Calculated properties

According to HSE, intermetallic Co2NiCu (space group No. 11) (uniaxially strained by +3% along [100], zero transverse strain) (remark: doubtful: the run may have ended in a false, metastable or unconverged electronic or spin state) has a density of states within about 0.2 eV of the Fermi energy of 0.330 states/eV per atom, a DOS spin polarization near E_F of -40.51 % and a max. atomic spin moment m_s of 2.209 μ_B.
At the PBEsol+DMFT level, Cr3WTi2C6 (chromium tungsten titanium carbide) (space group No. 12) (under uniaxial strain of -3% in the [010] direction) shows a maximum dynamically screened moment of a d shell in the paramagnetic state of 0.927 μ_B, a largest instantaneous d-shell moment m_inst of 2.096 μ_B and a quasiparticle mass enhancement 1/Z of 1.846.
According to GGA-PBEsol, Fe4CoGa2 (space group R-3m) has a density of states within about 0.2 eV of the Fermi energy of 0.802 states/eV per atom, a DOS spin polarization near E_F of -20.37 %, a max. atomic spin moment m_s of 2.156 μ_B, a MAE (positive for easy axis) of 0.067 meV atom⁻¹, a magnetocrystalline anisotropy energy density (positive for an easy axis) of 0.936 MJ/m³ and an orbital magnetic moment μ_L of the most magnetic species of 0.046 μ_B.
At the GGA-PBEsol level, wurtzite MgSe (under uniaxial strain of -0.75% in the [11-20] direction) shows a computed E_gap of 2.55 eV. In the lab, unstrained MgSe (zincblende, F-43m) shows a band gap of 4.0 eV.
According to r²SCAN, intermetallic Mo2Ru7Co3 (space group No. 6) (+6.75% [100]/[010] shear strain) has a computed E_gap of 0.00 eV.
According to r2SCAN+D4, C7H4Cl2O (space group No. 4) (-1.5% isotropic strain within the (001) plane) (remark: doubtful) has a hole effective mass m_h* harmonically averaged over directions of 2.744 m_0.
According to r2SCAN+D4, Ag3CuS2 (silver copper sulfide) (space group No. 88) (+1.6% isotropic strain within the (001) plane) (remark: doubtful) has an imaginary part of the refractive index at 589 nm of 0.456.
At the optB88-vdW level, ordered Sn0.5Si0.125Ge0.375 (space group No. 160) (under uniaxial strain of -0.75% in the [0001] direction) shows a density of states within about 0.2 eV of the Fermi energy of 0.099 states/eV per atom.
At the GFN1-xTB (tight binding) level, 1T-MoS2 (space group No. 164) (pressurized to 2 GPa) (remark: doubtful: it relaxed to a cell whose proportions differ from the given one's by over 8%) shows a density of states within about 0.2 eV of the Fermi energy of 0.573 states/eV per atom and a mean Fermi velocity ⟨v_F⟩ of 3.079 10⁵ m/s.
According to GGA-PBEsol, intermetallic CrAg5 (space group No. 65) has a density of 9.935 g cm⁻³, an average distance from each atom to its closest neighbor of 2.840 angstrom, a lattice constant a of 4.054 angstrom, a lattice constant b of 12.10 angstrom, a c of 4.030 angstrom and a mean distance d_avg of the 12 nearest atoms from the Ag site of 2.857 angstrom.
At the r²SCAN level, intermetallic Mo3Hg (space group No. 223) shows a bulk modulus B_0 of 235 GPa.
At the B3PW91 level, AgAlS2 (silver aluminum sulfide) (space group No. 156) (under uniaxial strain of -0.5% in the [11-20] direction) shows a computed smallest direct gap of 3.199 eV. In the lab, unstrained AgAlS2 (chalcopyrite, I-42d) shows a band gap of 3.13 eV.
At the DD-RSH-CAM level, C3H9Br2IS (space group No. 15) shows a computed E_gap of 5.34 eV.
At the SevenNet-l3i5 (machine-learned potential) level, CaGaPb (space group P63/mmc) shows a c44 of 13.54 GPa, an isotropic Poisson ratio (VRH) of 0.383, a longitudinal acoustic velocity (polycrystalline average) of 2.838 km/s, a v_t (polycrystal) of 1.235 km/s and a Θ_D (elastic) of 137.8 K.
According to AM05, Pb2SnHg2Se5 (space group R3m) (remark: doubtful: it includes the strain energy of another functional's geometry) has a formation energy of -0.43 eV atom⁻¹.
According to MS1, MnCu2Ba2O2Se2 (space group No. 139) (remark: doubtful: it includes the strain energy of another functional's geometry) has a formation energy of -1.49 eV atom⁻¹.
According to HSE, WSi8 (tungsten silicide) (space group No. 139) (in the WAl8 lattice) has a computed E_gap of 0.00 eV.
At the RPA@r2SCAN level, V5Ta (space group P-62m) shows a formation energy of 0.28 eV atom⁻¹.
At the r²SCAN level, intermetallic VW7 (space group No. 123) shows a lattice constant a of 4.447 angstrom, a c of 6.299 angstrom, a density of 17.83 g cm⁻³ and an average distance from each atom to its closest neighbor of 2.720 angstrom.
According to vdW-DF-C09, ordered Ga0.5Al0.5Se (space group No. 140) has a computed E_gap of 0.22 eV.
At the SevenNet-l3i5 (machine-learned potential) level, intermetallic CrPd12Sn3 (space group No. 123) shows a lowest Γ-point phonon frequency excluding acoustic modes (imaginary reported as negative) of 46.73 cm⁻¹.
At the HSE level, AgEuSeF (space group No. 129) shows a magnetic moment of 1.75 Bohr magnetons per atom.
According to SevenNet-l3i5 (machine-learned potential), InBa3O4F (space group No. 140) has a polycrystalline shear modulus in the Voigt-Reuss-Hill approximation of 23.34 GPa, a Hill-averaged Young's modulus of 62.78 GPa, a c11 of 94.18 GPa, a c12 of 50.60 GPa, a c13 of 47.59 GPa and a c33 of 134.3 GPa.
According to HSE06+D3, CS2 (space group Pbcn) (at 0.5 GPa) has a computed E_gap of 3.80 eV.